Computed values

A 2D slab of ordered Zr₀.₅Ti₀.₅SnS₄ (biaxially strained in plane by +1.5%) was studied in PBE, where its energy relative to the unstrained cell equals 3.616 meV/atom and its mean in-plane stress, positive in tension equals 1.157 N/m.

Within SevenNet-0 (machine-learned potential), TaNb3W4Mo4 (space group Cm) (+3% uniaxial strain along [100]) is found to have an energy relative to the unstrained cell of 3.629 meV/atom and a uniaxial stress, positive in tension of 2.279 GPa.

Within PBE+D3(BJ), ordered AlTe₀.₅Se₀.₅ (space group No. 160) (under +2.25% shear between [11-20] and [0001]) is found to have an energy relative to the unstrained cell of 0.404 meV/atom and a shear stress of 0.210 GPa.

Within MACE-MPA-0 (machine-learned potential), ScCu₂InO₄ (space group No. 12) (-0.75% (001) biaxial strain) is found to have an energy relative to the unstrained cell of 1.006 meV/atom and a mean in-plane stress, positive in tension of -1.561 GPa.

Within GFN1-xTB (tight binding), Co4GeSi3 (space group R3) (+2% biaxial strain in the (0001) plane) is found to have an energy relative to the unstrained cell of 7.170 meV/atom and a mean in-plane stress, positive in tension of 4.670 GPa.

Within PBE, ordered Sc₀.₇₅Al₀.₂₅N (space group No. 123) (uniaxially strained by +2.4% along [110]) is found to have an energy relative to the unstrained cell of 5.765 meV/atom and a uniaxial stress, positive in tension of 6.813 GPa.

Within MACE-MPA-0 (machine-learned potential), K₃TaNb₂O₉ (space group No. 38) (+3% (100) biaxial strain) is found to have an energy relative to the unstrained cell of 9.682 meV/atom and a mean in-plane stress, positive in tension of 3.269 GPa.

ordered Ge₀.₅Si₀.₅O₂ (space group No. 65) (under +1.5% shear between [001] and [010]) was studied in PET-OMAD-S (machine-learned potential), where its energy relative to the unstrained cell equals 0.958 meV/atom and its shear stress equals 2.379 GPa.

Within PBEsol, MgSnO₃ (space group No. 155) (uniaxially strained by +1.2% along [11-20]) is found to have an energy relative to the unstrained cell of 0.978 meV/atom and a uniaxial stress, positive in tension of 2.514 GPa.

TaMoCo₆ (space group No. 123) (+4.5% (001) biaxial strain) was studied in MACE-MPA-0 (machine-learned potential), where its energy relative to the unstrained cell equals 42.67 meV/atom and its mean in-plane stress, positive in tension equals 11.13 GPa.

Within CHGNet 0.3.0 (machine-learned potential), MnFe4B2P (space group I4/mcm) (-3% biaxial strain in the (100) plane) is found to have an energy relative to the unstrained cell of 7.134 meV/atom and a mean in-plane stress, positive in tension of -3.845 GPa.

Cs₂LiIrC₆N₆ (space group No. 225) (+2.4% (001) biaxial strain) was studied in LDA, where its energy relative to the unstrained cell equals 5.458 meV/atom and its mean in-plane stress, positive in tension equals 1.831 GPa.

ordered Sn₀.₅Ge₀.₅Se₀.₅Te₀.₅ (space group No. 160) (-1% (11-20) biaxial strain) was studied in PBE, where its energy relative to the unstrained cell equals 1.410 meV/atom and its mean in-plane stress, positive in tension equals -0.736 GPa.

BaB6 (space group Pm-3m) (+1.5% biaxial strain in the (111) plane) was studied in revPBE+D3(BJ), where its energy relative to the unstrained cell equals 5.082 meV/atom and its mean in-plane stress, positive in tension equals 4.900 GPa.

ordered Hf₀.₅Zr₀.₅NbO₄ (space group No. 115) (-2% (001) biaxial strain) was studied in PBE, where its energy relative to the unstrained cell equals 16.49 meV/atom and its mean in-plane stress, positive in tension equals -11.76 GPa.

ordered Mg₀.₂₅Cd₀.₂₅Zn₀.₅O (space group No. 156) (+2.25% (0001) biaxial strain) was studied in PBE, where its energy relative to the unstrained cell equals 6.423 meV/atom and its mean in-plane stress, positive in tension equals 3.422 GPa.

Within PBE, Ba₂TiSnO₆ (space group No. 99) (+1% (001) biaxial strain) is found to have an energy relative to the unstrained cell of 2.224 meV/atom and a mean in-plane stress, positive in tension of 2.682 GPa.

Within AM05, cristobalite-type BPO4 (space group I-4) (+2.25% biaxial strain in the (001) plane) is found to have an energy relative to the unstrained cell of 1.801 meV/atom and a mean in-plane stress, positive in tension of 1.872 GPa.

ZrCl₄ (space group No. 13) (uniaxially strained by -3% along [100]) was studied in optB88-vdW, where its energy relative to the unstrained cell equals 1.779 meV/atom and its uniaxial stress, positive in tension equals -0.682 GPa.

Within MACE-MPA-0 (machine-learned potential), BaPbZr₂O₆ (space group No. 25) (uniaxially strained by -1.5% along [001]) is found to have an energy relative to the unstrained cell of 1.877 meV/atom and a uniaxial stress, positive in tension of -2.765 GPa.

Ba₃Ti₂SnO₉ (space group No. 25) (under uniaxial strain of +4.5% in the [010] direction, other dimensions fixed) was studied in PBEsol, where its energy relative to the unstrained cell equals 20.60 meV/atom and its uniaxial stress, positive in tension equals 10.70 GPa.

Within EDIP (force field), 14H-SiC (space group P3m1) (-0.75% biaxial strain in the (10-10) plane) is found to have an energy relative to the unstrained cell of 1.804 meV/atom and a mean in-plane stress, positive in tension of -3.749 GPa.

Cs₂LiGaH₄F₂ (space group No. 12) (uniaxially strained by -2% along [001]) was studied in PET-MAD-S 1.6 (machine-learned potential), where its energy relative to the unstrained cell equals 1.196 meV/atom and its uniaxial stress, positive in tension equals -1.167 GPa.

Within r²SCAN+D4, ordered In₀.₂₅Ga₀.₇₅Te₀.₂₅Se₀.₇₅ (space group No. 156) (under uniaxial strain of +3% in the [11-20] direction, other dimensions fixed) is found to have an energy relative to the unstrained cell of 6.101 meV/atom and a uniaxial stress, positive in tension of 2.299 GPa.

Within SevenNet-l3i5 (machine-learned potential), cubic BAs (space group F-43m) (+1% biaxial strain in the (001) plane, other dimensions held) is found to have an energy relative to the unstrained cell of 2.440 meV/atom and a mean in-plane stress, positive in tension of 2.754 GPa.

double perovskite LiSr2ReO6 (space group Fm-3m) (+2% uniaxial strain along [111]) was studied in PBEsol, where its energy relative to the unstrained cell equals 2.452 meV/atom and its uniaxial stress, positive in tension equals 3.242 GPa.

AlSb (+1.6% (001) biaxial strain, out-of-plane dimension fixed) was studied in MACE-MPA-0 (machine-learned potential), where its energy relative to the unstrained cell equals 5.394 meV/atom and its mean in-plane stress, positive in tension equals 1.730 GPa.

A 2D slab of InTe (biaxially strained in plane by +1%) was studied in PET-OMAD-S (machine-learned potential), where its energy relative to the unstrained cell equals 1.297 meV/atom and its mean in-plane stress, positive in tension equals 0.508 N/m.

Within r2SCAN, ordered Ga₀.₂₅In₀.₇₅Sb (space group No. 38) (uniaxially strained by +3.6% along [010]) is found to have an energy relative to the unstrained cell of 8.459 meV/atom and a uniaxial stress, positive in tension of 2.200 GPa.

Within PBE, chalcopyrite CuAlS₂ (uniaxially strained by +2% along [001]) is found to have an energy relative to the unstrained cell of 1.405 meV/atom and a uniaxial stress, positive in tension of 1.252 GPa.

Within MACE-MPA-0 (machine-learned potential), monoclinic Rb₂MoO₄ (under uniaxial strain of +3% in the [100] direction, other dimensions fixed) is found to have an energy relative to the unstrained cell of 1.929 meV/atom and a uniaxial stress, positive in tension of 0.863 GPa.

Within GFN1-xTB (tight binding), ordered Sn₀.₃₇₅Ge₀.₃₇₅Si₀.₂₅ (space group No. 156) (+1% (11-20) biaxial strain, out-of-plane dimension fixed) is found to have an energy relative to the unstrained cell of 2.412 meV/atom and a mean in-plane stress, positive in tension of 1.427 GPa.